the reaction CHNC* → CH* + CN* on Al/Ru-terminated RuAl(110) by optB88-vdW//rev-vdW-DF2 (remark: not checked against measurements) => reaction energy at infinite separation of the adsorbed species -0.92 eV
clean CoSi2(111) with the surface stacking sequence Si/Co/Si, surface Si atom (bonded to 3 Co and 3 Si, and to Cl and Mo of the adsorbate; 0.1 Å below the adsorbate-free surface's top heavy atom) beside intact adsorbed MoOCl4, coverage 0.91 per nm² by r2SCAN+rVV10 (remark: partly dissociated, with a bond stretched by over 18%; at best metastable, as a reacted form is lower) => minimum Si–Co bond length 2.20 Å, d_max(Si–Co) 2.30 Å, length of the shortest silicon–silicon bond 2.54 Å, maximum Si–Si bond length 2.57 Å, surface–adsorbate Si–Cl bond length 2.32 Å, surface–adsorbate Si–Mo bond length 2.61 Å
C (space group Fd-3m), N on C's site next to S on C's site, charge +2, spin 1/2, about C3v symmetry, nucleus: C with 4 C at 1.53 to 1.55 Å, 3.17 Å from the atom with the most spin, mean of 6 alike by PBEsol on HSE06 geometries => ¹³C isotropic hyperfine parameter a_iso 6.84 MHz, axial component b of the carbon-13 hyperfine tensor (A∥ = a + 2b) 0.81 MHz, Voronoi spin population of the atom 0.005 electrons
zirconium diboride (ZrB2) (space group P6/mmm, no. 191), Ir_i by r²SCAN (remark: not checked against measurements; may not be converged with the cell's size; it pushes an atom of B off its site) => heat of solution of Ir from bulk iridium 7.55 eV
gas-phase reaction AlMeCl2 + NH3 → AlCl2(NH2) + CH4 by PBE0-D3(BJ) (remark: not checked against measurements) => molar reaction entropy Δ_rS_m at 298 K and 1 bar -27 J/(mol K)
isolated Mo adatom on 2 ML of pseudomorphic Ru on Pt(111) by transition-state theory on r2SCAN+rVV10 (remark: not checked against measurements; the program warned about an electronic state; the added element's arrangement is assumed) => hop frequency per pathway in the easiest direction at 25 °C 30 s⁻¹, hop frequency per pathway in the easiest direction at 100 °C 5000 s⁻¹, hop frequency per pathway in the easiest direction at 250 °C 1.7e+06 s⁻¹, hop frequency per pathway in the easiest direction at 400 °C 4.5e+07 s⁻¹
reaction Hf(HN(CH3)2)(N(CH3)2)2(NH2)* → Hf(N(CH3)2)2(NH2)* + HN(CH3)2* on Hf/N-terminated HfN(100) by harmonic transition-state theory on optB88-vdW//rev-vdW-DF2 (remark: the same calculation in rev-vdW-DF2 missed its lab check on barriers; the barrier may be far too high, as the top wasn't joined to the reactant; no saddle, as the path falls straight to the products) => log10 of the rate constant of the forward reaction in s⁻¹ at 200 °C 7.0, log10 of the rate constant of the forward reaction in s⁻¹ at 300 °C 8.3, log10 of the rate constant of the forward reaction in s⁻¹ at 400 °C 9.3, 300 °C reverse rate constant per site at unit coverages, log10(k/s⁻¹) 7.5
CO2 adsorbed on Si-terminated tetragonal MoSi2(112) precovered with 9.7 CO per nm², 1.24 nm² cell by rev-vdW-DF2 (remark: the surface itself rearranges; the layer rearranges into a higher form than its reference, and a lower one may exist; an adsorbed state may be short-lived; the layer has a lower arrangement that the search missed; may include a further rebuilding of the surface) => closest C(ads)–Si(surf) contact 1.99 Å, closest O(ads)–Si(surf) contact 1.73 Å, longest O–C bond in the adsorbed species 1.38 Å
amorphous SiO_x (x = 1.75) in a supercell of composition Si40O70, reaction Si-Si + HBr → Si-Br + H-Si of one molecule with one Si-Si bond, at one 2.3 Å bond picked for a low product, with the attacked Si bonded to 3 O and 1 Si, and the leaving Si to 3 O and 1 Si at angles of 110°, 110° and 111° to the bond, at the transition state by r2SCAN+rVV10 (remark: the glass is a bond-switching model; other bonds change too) => net Bader charge of the silicon atom under attack 2.96 e, net Bader charge on the departing Si 2.65 e, Bader charge of the bromine from the molecule -0.39 e, partial charge (Bader) on the transferred H -0.36 e
tungsten at the coincidence interface joining the (111) face of copper to the tantalum-terminated (0001) face of trigonal Ta2N, one solute atom per 0.72 nm², matched at 13:9 surface cells, rotated by 13.9°, Ta2N strained by -1.2% and -1.2% by GGA-PBEsol (remark: the same calculation in r2SCAN missed its lab check; an idealized interface, with no sites tried inside the Ta2N; the conductor would break within itself first) => Rice-Wang strengthening energy per solute atom (positive = strengthening, negative = embrittling), solute remaining on the Cu surface 0.80 eV
polar orthorhombic (Pca21) HfO2 with Mg on 3.12% of the cation sites and W on 3.12% of the cation sites, stress-free, one quasi-random Hf30MgWO64 cell, uniform polarization reversal with oxygen crossing the cation planes, through Pbcm by GGA-PBEsol (remark: not checked against measurements) => ferroelectric switching barrier 163.8 meV per formula unit, reaction energy of polarization switching, E_final − E_initial, without dopant rearrangement -0.7 meV per formula unit, switched charge density along c divided by two (Ps) 68.8 μC cm⁻²
Si0.5Ge0.5(100)-(2×1), with one H on each dimer atom, etch step (*Ge)2(*SiH)Ge• + COF2(g) → (*Ge)2(*SiH)GeF + COF(g) (the dangling bond taking F from COF2), 1.22 nm² cell by transition-state theory on HSE06-D3(BJ)//r2SCAN+rVV10 (remark: this method missed its lab check on barriers; one random arrangement of the alloy; semilocal DFT tends to lower or remove radicals' barriers) => log10 of the reaction rate per free site in s⁻¹ from the gas phase at 1 Torr and 25 °C -18.5, log10 of the reaction rate per free site in s⁻¹ from the gas phase at 1 Torr and 250 °C -9.4, log10 of the reaction rate per free site in s⁻¹ from the gas phase at 1 Torr and 600 °C -4.3, log₁₀[k(25 °C)/s⁻¹] for reaction from the adsorbed complex -11.2, log₁₀[k(250 °C)/s⁻¹] for reaction from the adsorbed complex -1.0
hafnium diboride (HfB2) (space group P6/mmm, no. 191), vacancy-mediated migration of sodium, on Hf's site, paired with a vacancy of Hf, rich limits set by the pure elements or spontaneous vacancies, ignoring other compounds by PBEsol on r2SCAN geometries (remark: the same calculation in r2SCAN missed its lab check; may not be converged with the cell's size; diffusion in real samples may be far faster) => Q with thermal equilibrium vacancies (Hf-rich limit) 11.21 eV, Q with thermal equilibrium vacancies (B-rich limit) 7.97 eV
amorphous ternary oxide containing indium and gallium in a mole ratio of 1 to 5, O atom (bonded to 2 In and 1 Ga; to 2 In and 2 Ga without the defect; 2.35 Å from the defect) at an O vacancy holding one H (charge -1; as H on metal; the missing O was bonded to 3 Ga; nearest metals Ga at 2.0 Å, Ga at 2.2 Å, Ga at 2.2 Å, Ga at 3.4 Å and In at 3.5 Å) by LAK on r2SCAN geometries (remark: such values missed their lab check; a learned potential made the glass; it may ionize in a larger cell; metals trap two of the electrons, and in HSE06 such forms are almost never as stable as charge +1) => oxygen-17 quadrupolar coupling C_Q -4.97 MHz
PH3 adsorbed on bare tetragonal SrTiO3(001), SrO-ended, coverage 0.83 per nm², intact by RPBE-D3//r2SCAN+rVV10 (remark: not checked against measurements; the real surface's reconstruction is left out) => E_ads (negative for stable adsorption) -0.42 eV
β-Si3N4(0001) with 6.0 F and 6.0 NH per nm², band of the antisymmetric Si-N stretch of NH bonded to two Si (mixed with the bend of NH bonded to two Si; Si-F stretch of F bonded to Si; 9 modes per cell), 1.5 nm² cell by r2SCAN+rVV10 (remark: not checked against measurements) => IR intensity per cell with the field normal to the surface 25 km/mol